At the rev-vdW-DF2 level, RuF5* + B* → RuF4* + BF* on Ru(0001) predosed to 23.6 B per nm² (1.02 nm² cell) (remark: this method missed its lab check on clean surfaces' barriers; the layer has a lower arrangement that the search missed; the surface itself rearranges; the search may have missed a lower arrangement of the layer; only an estimate, as no saddle converged; the top lies below the separated reactants or products) shows an energy of the transition state less that on the clean surface, both relative to the gas of -1.31 eV.